- MnSTe (space group F-43m): r²SCAN heat of formation -0.38 eV/atom
- YGaAl2 (space group P4/mmm): MACE-MPA-0 (machine-learned potential) heat of formation -0.46 eV/atom
- La2Rh (space group Pnnm): BEEF-vdW heat of formation -0.54 eV/atom
- Hf2TiSe4Te2 (space group P3m1): GGA-PBEsol (remark: doubtful: it includes the strain energy of another functional's geometry) heat of formation -1.08 eV/atom
- TaMoIr2 (space group Cmmm): RPA@r2SCAN (remark: doubtful: it includes the strain energy of another functional's geometry) heat of formation -0.50 eV/atom
- Li2HgI4 (space group P-42m): r²SCAN (remark: doubtful: it includes the strain energy of another functional's geometry) heat of formation -1.09 eV/atom
- ordered CdSe0.25Te0.75 (space group Cmmm): WC heat of formation -0.30 eV/atom
- Ge2Si3C3 (space group Pm): MS-B86bl heat of formation 0.26 eV/atom
- Ti2CAs (space group P63/mmc): HSE (remark: doubtful: it includes the strain energy of another functional's geometry) heat of formation -1.04 eV/atom
- InGa3Al2As6 (space group Pmm2): GGA-PBEsol heat of formation -0.32 eV/atom
- ZrTe (space group P-6m2): PET-MAD-S 1.6 (machine-learned potential) heat of formation -1.06 eV/atom
- FrRbK2OI2 (space group I4mm): SCAN+rVV10 heat of formation -1.62 eV/atom
- Ga2SbTe4 (space group I4/m): SCAN (remark: doubtful: it includes the strain energy of another functional's geometry) heat of formation -0.12 eV/atom
- Nb4B2SnGe (space group P-6m2): r2SCAN-L heat of formation -0.48 eV/atom
- BaGa2Se2Te2 (space group Cccm): GGA-PBEsol heat of formation -0.91 eV/atom
- Ba3Ta2O8 (space group R-3m): HSE heat of formation -3.06 eV/atom
- KVBr5Cl (space group Imm2): vdW-DF3-opt1 heat of formation -1.25 eV/atom
- Mo2S2SeTe (space group P3m1): rVV10 heat of formation -0.44 eV/atom
- BaPtAs2O8 (space group C2/m): LDA (remark: doubtful: it includes the strain energy of another functional's geometry) heat of formation -1.72 eV/atom
- WNi3 (space group Pm-3n): r²SCAN heat of formation -0.02 eV/atom
- ScIr3Al2 (space group P4/mmm): LDA heat of formation -0.98 eV/atom
- Li5AgCu4 (space group Cmmm): GGA-PBEsol heat of formation -0.03 eV/atom
- LaIr2Al2 (space group I4/mmm): LDA (remark: doubtful: it includes the strain energy of another functional's geometry) heat of formation -0.77 eV/atom
- ZrNbW2N4 (space group Pmm2): HSE (remark: doubtful: it includes the strain energy of another functional's geometry) heat of formation -0.80 eV/atom